| Compound | System | Theory | Remark | Result |
|---|---|---|---|---|
| Sn_5 cluster on the bare buckled-dimer Si(100) surface in its p(2×2) cell | unreacted with the surface | PBEsol | the same calculation in r2SCAN+rVV10 missed its lab check; the flat form isn't level | energy of the heaped or upright form less the flat-lying form 1.28 eV |
| amorphous mixed oxide of indium, gallium and zinc in the atomic proportions 2:1:1 | O atom (bonded to 3 In; 2.94 Å from the defect) at an O vacancy holding two H (charge +2; as one H on metal and a hydroxyl; the missing O was bonded to 3 In; nearest metals In at 1.9 Å, In at 2.1 Å, In at 2.3 Å, In at 3.1 Å and Ga at 3.3 Å) | HSE06 on r²SCAN geometries | such values missed their lab check; a learned potential made the glass | ¹⁷O NMR quadrupolar coupling parameter C_Q 5.64 MHz |